{"compound": "Cs₂Mn₂Cl₇", "space_group": "Cmmm", "method": "r2SCAN+U+rVV10", "formation energy [eV per atom]": -1.72}